Computed values

r²SCAN gives BiPbF₆ (No. 225) a mean atomic volume of 22.7 Å³/atom. HSE06 predicts that Sr₂Ge₃O₈ (No. 166) has a formation energy of -2.10 eV atom⁻¹. r²SCAN+U+rVV10 gives Mn2VCl6 (P-31m) a crystal density of 3.21 g/cm^3 and an energy relative to competing phases of 36 meV atom⁻¹. PBE predicts that Ti₇Zr₂O₉ (No. 189) has a B_0 of 209 GPa. HSEsol predicts that Li₆TeS₂ (No. 189) has a computed minimum vertical gap between the valence and conduction bands of 3.84 eV, a crystal density of 2.67 g/cm^3 and an energy relative to competing phases of 95 meV atom⁻¹. r²SCAN+U predicts that MoMn₃Ba₄O₁₂ (No. 160) (remark: the magnetic order is undecided) has a largest local moment of 3.94 μB, a saturation magnetic polarisation J_s of 0.21 T and a lowest energy among non-FM spin configurations, referenced to FM of -11 meV per magnetic atom. r²SCAN predicts that barium zirconium borate (BaZr(BO₃)₂) (No. 148) has a modulus of elasticity in shear of 40.9 GPa and a Young's modulus E of 108 GPa. PBE predicts that CrMnNaO₄ (No. 74) has a largest local moment of 2.50 μB, a saturation magnetic polarisation J_s of 0.00 T and a lowest energy among non-FM spin configurations, referenced to FM of -19 meV per magnetic atom. PBE gives Zn₂GeS₄ (No. 121) a mean atomic volume of 22.0 Å³/atom. rev-vdW-DF2 predicts that YLuO₂I₂ (No. 99) has a net spin moment of 0.00 μB per atom. r²SCAN+rVV10 gives Na₆SbSI (No. 216) a B_0 of 16 GPa. r²SCAN gives BePO₃F (No. 156) a crystal density of 1.76 g/cm^3, an energy relative to competing phases of 14 meV atom⁻¹ and an E_coh per atom of 5.50 eV atom⁻¹. HSE06 predicts that BaNaAs (No. 194) has a computed minimum vertical gap between the valence and conduction bands of 1.37 eV. BEEF-vdW gives calcium metaborate (CaB₂O₄) (No. 60) (compare: structure) an energy of formation ΔE_f at the BEEF-vdW level of -2.738 eV atom⁻¹, a BEEF-vdW ensemble spread in E_form of 0.255 eV atom⁻¹, an ensemble standard deviation of the energy relative to the lower-energy structure reported in its trial of 22 meV atom⁻¹ and a fraction of the ensemble placing it below the lower-energy structure in its trial report of 68 %. When it is measured, the formation enthalpy is -2027.1 kJ/mol (298 K). r²SCAN predicts that Ta₃C₂P (No. 194) has a crystal density of 13.18 g/cm^3, an energy relative to competing phases of 57 meV atom⁻¹, an E_coh per atom of 7.83 eV atom⁻¹ and an electronic DOS g(E_F) of 0.35 per eV per atom. r²SCAN predicts that ZnPdLa (No. 189) has a mean atomic volume of 21.8 Å³/atom. PBE predicts that TaNa₃Te₄ (No. 114) has a mean atomic volume of 33.1 Å³/atom. r²SCAN predicts that GaFeU (No. 189) has a formation energy of -0.13 eV atom⁻¹. r²SCAN predicts that Ni₃Mn₂Sb₂ (No. 122) has a net spin moment of 1.18 μB per atom. a learned potential, on a structure that the potential relaxed and DFT didn't predicts that LaCoNi4 (Cmmm) has a MLIP-relaxed volume (no DFT relaxation) of 14.20 Å³/atom, a MLIP formation energy (MLIP-relaxed structure, no DFT relaxation) of -0.206 eV atom⁻¹ and a ΔE_MLIP vs. competing phases (MLIP-relaxed, not DFT-relaxed) of 32 meV atom⁻¹. Measurements on LaCoNi4 (CaCu5 type, P6/mmm) find a formation enthalpy of -147.3 kJ/mol (298 K). r²SCAN predicts that Pd₂BaAs₂ (No. 139) has a mean atomic volume of 22.2 Å³/atom. PBE gives MnVB₈ (No. 18) a formation energy of -0.32 eV atom⁻¹. r²SCAN+rVV10 predicts that Pd2PtS6 (P21/c) (no spin) has a mean atomic volume of 19.2 Å³/atom. r²SCAN predicts that AlBeF₅ (No. 82) has a net spin moment of 0.00 μB per atom.